Crystal & Symmetry & Method & Cell volume per atom [Å³ per atom] \\
\hline
Sr4HfRu3O12 & #14 & DFT-r2SCAN & 12.5 \\